DFT results

* La2CuAg (No. 31): r2SCAN meta-GGA Drude plasma energy ħΩ_p 2.27 eV, RMS Fermi velocity 3.28 ×10⁵ m/s, ρλ 34.7 ×10⁻¹⁶ Ω m², smallest principal plasma frequency 1.85 eV, maximum plasma frequency 2.74 eV, product of bulk resistivity and mean free path (ρ0λ) along the optimal axis 26.3 ×10⁻¹⁶ Ω m²
* TaMoFe4 (No. 216): r2SCAN meta-GGA Drude plasma energy ħΩ_p 3.08 eV, RMS Fermi velocity 3.02 ×10⁵ m/s, ρλ 16.5 ×10⁻¹⁶ Ω m², degree of spin polarization of the current -54 %
* TiNbZn (Fmm2): r2SCAN meta-GGA Drude plasma energy ħΩ_p 4.42 eV, RMS Fermi velocity 4.64 ×10⁵ m/s, ρλ 12.8 ×10⁻¹⁶ Ω m², smallest principal plasma frequency 2.62 eV, maximum plasma frequency 5.14 eV, product of bulk resistivity and mean free path (ρ0λ) along the optimal axis 9.18 ×10⁻¹⁶ Ω m²
* Sc4NiRu3 (No. 123): r2SCAN meta-GGA Drude plasma energy ħΩ_p 5.04 eV, RMS Fermi velocity 6.07 ×10⁵ m/s, ρλ 12.7 ×10⁻¹⁶ Ω m², smallest principal plasma frequency 5.02 eV, maximum plasma frequency 5.07 eV, product of bulk resistivity and mean free path (ρ0λ) along the optimal axis 12.6 ×10⁻¹⁶ Ω m²
* Sc2Pt4GaAl (No. 164): r2SCAN meta-GGA Drude plasma energy ħΩ_p 4.73 eV, RMS Fermi velocity 4.76 ×10⁵ m/s, ρλ 12.4 ×10⁻¹⁶ Ω m², smallest principal plasma frequency 3.75 eV, maximum plasma frequency 5.15 eV, product of bulk resistivity and mean free path (ρ0λ) along the optimal axis 10.7 ×10⁻¹⁶ Ω m²
* double perovskite NaBa2OsO6: r2SCAN meta-GGA Drude plasma energy ħΩ_p 1.13 eV, RMS Fermi velocity 1.51 ×10⁵ m/s, ρλ 67.9 ×10⁻¹⁶ Ω m², degree of spin polarization of the current 99 %
* Fr4Pa3O10 (No. 139): r2SCAN meta-GGA Drude plasma energy ħΩ_p 1.31 eV, RMS Fermi velocity 1.82 ×10⁵ m/s, ρλ 54.2 ×10⁻¹⁶ Ω m², smallest principal plasma frequency 0.94 eV, maximum plasma frequency 1.46 eV, product of bulk resistivity and mean free path (ρ0λ) along the optimal axis 44.2 ×10⁻¹⁶ Ω m²
* Ag4Ga (No. 87): r2SCAN meta-GGA Drude plasma energy ħΩ_p 7.81 eV, RMS Fermi velocity 12.1 ×10⁵ m/s, ρλ 10.1 ×10⁻¹⁶ Ω m², smallest principal plasma frequency 7.70 eV, maximum plasma frequency 7.86 eV, product of bulk resistivity and mean free path (ρ0λ) along the optimal axis 10.1 ×10⁻¹⁶ Ω m²
* Sr4Rh3O10 (No. 139): r2SCAN meta-GGA Drude plasma energy ħΩ_p 3.00 eV, RMS Fermi velocity 2.88 ×10⁵ m/s, ρλ 17.8 ×10⁻¹⁶ Ω m², smallest principal plasma frequency 0.46 eV, maximum plasma frequency 3.66 eV, product of bulk resistivity and mean free path (ρ0λ) along the optimal axis 12.1 ×10⁻¹⁶ Ω m²
* NbZnAl (Amm2): r2SCAN meta-GGA Drude plasma energy ħΩ_p 2.66 eV, RMS Fermi velocity 4.37 ×10⁵ m/s, ρλ 31.7 ×10⁻¹⁶ Ω m², smallest principal plasma frequency 2.34 eV, maximum plasma frequency 3.14 eV, product of bulk resistivity and mean free path (ρ0λ) along the optimal axis 25.0 ×10⁻¹⁶ Ω m²
* Ta3Ni7 (No. 2): r2SCAN meta-GGA Drude plasma energy ħΩ_p 1.75 eV, RMS Fermi velocity 1.52 ×10⁵ m/s, ρλ 26.0 ×10⁻¹⁶ Ω m², smallest principal plasma frequency 1.56 eV, maximum plasma frequency 1.96 eV, product of bulk resistivity and mean free path (ρ0λ) along the optimal axis 20.8 ×10⁻¹⁶ Ω m²
* Pd14AuSb (Amm2): r2SCAN meta-GGA Drude plasma energy ħΩ_p 3.13 eV, RMS Fermi velocity 2.22 ×10⁵ m/s, ρλ 13.7 ×10⁻¹⁶ Ω m², smallest principal plasma frequency 2.48 eV, maximum plasma frequency 3.41 eV, product of bulk resistivity and mean free path (ρ0λ) along the optimal axis 11.9 ×10⁻¹⁶ Ω m²